According to WC, InNa<sub>3</sub>Se<sub>2</sub> in Pmmm (remark: doubtful: the k-mesh, or the interpolation on it, may be too coarse) has an atomic volume of 31 Å³/atom. According to PBEsol, PMnO<sub>3</sub> in P4mm (at 5 GPa) has an atomic volume of 10 Å³/atom.